Simulation summary

HSE06 predicts that the (010) surface of In2Al3P3As2 (Cm) (6.1 Å film) has an ionization potential of 5.83 eV.
PBEsol predicts that a (001) thin film of CeSbTe (≈9 Å thick, Te → Se substitution at the outermost Te sites) has a theoretical bandgap of 0.00 eV.
r2SCAN gives a (101) slab of Cr3B2 (P4/mbm, tetragonal) (d_slab = 8.9 Å) (remark: doubtful: it includes the strain energy of another functional's geometry) a surface formation energy of 3.82 J/m².
PBEsol predicts that a neutral Ni monovacancy (VNi) (site 1 of 3) in CoNi3Ge4 (Pm, monoclinic) (32-atom simulation cell) has an average DOS within approximately ±0.4 eV of the Fermi level of 0.372 states/eV per atom.
PBEsol predicts that PtIn5 (I4/mcm, tetragonal) (remark: without LO-TO splitting) has a maximum zone-center phonon frequency (no LO-TO splitting) of 179 1/cm.
SevenNet-l3i5 (machine-learned potential) predicts that neutral Li at an interstitial site (Li_i) in La3CdAlS7 (P63, hexagonal) (24-atom supercell, referenced to the pure elements) has an E_form of -0.67 eV.
HSE06 gives MgAg2Cu (Fm-3m, cubic) an average DOS within approximately ±0.2 eV of the Fermi level of 0.259 states/eV per atom and an avg. Fermi velocity v_F of 14.29 10⁵ m/s.
PBEsol gives a (101) slab of Y3Rh2Sn (P4/mmm, tetragonal) (d_slab = 9.7 Å) an average DOS within approximately ±0.2 eV of the Fermi level of 0.634 states/eV per atom.
PBEsol gives a (100) slab of VIr5 (Cmmm, orthorhombic) (d_slab = 5.7 Å) a workfunction of 5.24 eV.
B1WC gives CrF5 (chromium pentafluoride) (Pbcm, orthorhombic) a theoretical energy gap between occupied and unoccupied states of 2.311 eV and a maximum atom-resolved spin moment of 0.981 μ_B.
MACE-MPA-0 (machine-learned potential) gives a (010) slab of InAuNiSn (C2/m, monoclinic) (d_slab = 10.3 Å) a surface formation energy of 0.78 J/m².
r2SCAN predicts that a neutral Co monovacancy (VCo) (site 1 of 2) in RhCo3Al4 (P4/mmm, tetragonal) (32-atom simulation cell) has a maximum atom-resolved spin moment of 0.596 μ_B.
r2SCAN+rVV10 predicts that a substitutional Sb impurity at the Ge site (SbGe) (site 6 of 8) in Ge8SSe5Te2 (Pm, monoclinic) (site fraction 1/16) has a substitution energy of 0.74 eV.
EV93 predicts that a neutral S monovacancy (VS) (site 3 of 6) in a sheet of TaSn3S6Se2 (36-atom simulation cell) (remark: doubtful) has a workfunction of 4.54 eV.
r2SCAN gives a neutral In-on-Ca antisite defect (InCa) (14-fold site) in Ca5Cu2In (Fmmm, orthorhombic) (32-atom supercell, referenced to the pure elements) an E_form of -0.38 eV.
PBEsol gives Zr6AlGa2N3 (C2/m, monoclinic) a polycrystalline longitudinal elastic wave velocity v_l of 6.308 km/s, a polycrystalline shear wave velocity of 3.572 km/s and a Debye temperature from elastic wave velocities of 470.8 K.
LDA predicts that the (100) surface of Sc3Pd2 (P4/mbm) (10.9 Å film) (remark: doubtful: it includes the strain energy of another functional's geometry) has a surface formation energy of 1.63 J/m².
r2SCAN predicts that Fr5BrClI3 (Cm, monoclinic) has a volume per atom of 56.4 Å³ per atom.
r2SCAN predicts that the (11-20) surface of BaMgZn2Ga2 (P-3m1) (4.4 Å film) has a theoretical bandgap of 0.00 eV.
rev-vdW-DF2 predicts that a substitutional Fe impurity at the Ti site (FeTi) in TiPtS4 (P-3m1, trigonal) (site fraction 1/4) has a substitution energy of 3.63 eV.
r2SCAN predicts that a neutral Mn vacancy in YbMnSb2 (P4/nmm) (32-atom cell) (remark: doubtful: the moment doesn't fit the electron count, so bands are partly filled on this k-mesh) has a total spin moment per cell of 2.762 μ_B and a maximum atom-resolved spin moment of 4.072 μ_B.
HSE06 predicts that a substitutional Eu impurity at the Sr site (EuSr) (14-fold site) in Sr5Bi3 (P63/mcm, hexagonal) (site fraction 1/20) (remark: doubtful: the cells may be in different spin or electronic states, so their differences needn't come from the stated change) has an average DOS within approximately ±0.4 eV of the Fermi level of 0.069 states/eV per atom.
PBEsol predicts that the (001) surface of Ti6CN3 (P21/m) (8.3 Å film) has a workfunction of 3.57 eV.
r2SCAN gives a substitutional Hg impurity at the Ag site (HgAg) (site 3 of 4) in Ag2F5 (P-1, triclinic) (site fraction 1/8) an average DOS within approximately ±0.4 eV of the Fermi level of 0.218 states/eV per atom.